| crystal | space group | method | remark | formation energy [eV per atom] |
|---|---|---|---|---|
| Sr2ZrPtO6 | I4/m | DFT (LDA) | doubtful: it includes the strain energy of another functional's geometry | -2.83 |